DFT results

Task: estimate the r²SCAN+U result for Cr1 Li1 O14 P4 V1 (space group P1).
Answer: site moments (Cr) 2.43 μB and site moments (V) 0.82 μB

Q: What does DFT (r2SCAN) give for B2 Eu3 N3 Rh2 (space group I4/mmm)?
A: The site moments (Rh) is -0.08 μB.

Q: What does DFT (r2SCAN) give for Co1 Ni1 V1 Zn1 (space group F4̄3m)?
A: The site moments (V) is 0.29 μB, the site moments (Co) is 1.32 μB and the site moments (Ni) is 0.51 μB.

Task: estimate the r²SCAN+rVV10 result for Cs3 Te6 U2 Y1 (space group C2/m).
Answer: site moments (U) 2.83 μB